First-principles data

[r²SCAN] an N dangling bond (backed by three Ga) with added H near the interface of Si3N4 on the polar faces of GaN, 1.0 Å into the GaN from interface 2, the N face, (000-1), of GaN against Si3N4 (remark: one site in one model; this method missed its lab check): N-H bond length (charge state 0) = 1.024 Å, harmonic N-H stretch wavenumber (charge state 0) = 3338 cm-1, anharmonic N-H stretch wavenumber (charge state 0) = 3150 cm-1, harmonic N-D stretch wavenumber (charge state 0) = 2439 cm-1, anharmonic N-D stretch wavenumber (charge state 0) = 2339 cm-1